Simulation summary

1. Gd2C3 (space group I-43d), Ba substituting for Gd, 12.5% Ba: r2SCAN electronic density of states near the Fermi level (within about 0.4 eV) 0.406 states/eV per atom, near-EF spin polarization -19.50 %, total spin moment per cell 51.38 μ_B, highest spin moment of any atom 7.124 μ_B
2. Al2N6Ti5V3 (space group P3m1): r2SCAN (remark: doubtful: the cells may be in different spin or electronic states, so their differences needn't come from the stated change) electronic density of states near the Fermi level (within about 0.4 eV) 0.519 states/eV per atom